We ran GGA-PBEsol on one adsorbed Fe atom on an Pd(100) substrate and found that its shortest distance to an Pd atom at the most stable adsorption site is 2.39 Å, its vertical distance above the outermost atom of the clean surface, at the minimum-energy site is 1.35 Å, its Bader charge in the ground-state adsorption site is 0.61 e and its absolute Hirshfeld spin moment of the adatom at its most stable site is 3.54 μB.